DFT results

removal of one iodine atom from an isolated CBr2I2 molecule to leave CBr2I by r2SCAN-D4//ωB97X-D3(BJ) (remark: not checked against measurements) → bond dissociation energy at 0 K 1.40 eV
the gas-phase dissociation NiHCl → NiCl + H by PBE0-D3(BJ)//ωB97X-D3(BJ) (remark: not checked against measurements) → bond dissociation energy at 0 K 2.41 eV
removal of one hydrogen atom from an isolated AlH2(PH3) molecule to leave AlH(PH3) by r2SCAN-D4//ωB97X-D3(BJ) (remark: not checked against measurements) → bond dissociation energy at 0 K 2.64 eV
the gas-phase dissociation CoMe(CO)3 → Co(CO)3 + CH3 by B2GP-PLYP-D3(BJ)//ωB97X-D3(BJ) (remark: not checked against measurements; the double hybrid and the other functionals disagree; a ground state's spin is unsure; spin-contaminated) → bond dissociation energy at 0 K 2.89 eV
removal of one fluorine atom from an isolated TaF(OH) molecule to leave Ta(OH) by r2SCAN-D4//ωB97X-D3(BJ) (remark: not checked against measurements; a ground state's spin is unsure) → bond dissociation energy at 0 K 7.08 eV
cleavage of the TaF3–NH2 bond in gas-phase TaF3(NH2) by ωB97M-V//ωB97X-D3(BJ) (remark: not checked against measurements) → bond dissociation energy at 0 K 3.66 eV
gas-phase dissociation TiF4(NMe3) → TiF4 + NMe3 by PBE0-D3(BJ)//ωB97X-D3(BJ) (remark: not checked against measurements) → bond dissociation energy at 0 K 0.90 eV
cleavage of the MoCl–NH2 bond in gas-phase MoCl(NH2) by r2SCAN-D4//ωB97X-D3(BJ) (remark: not checked against measurements) → bond dissociation energy at 0 K 3.29 eV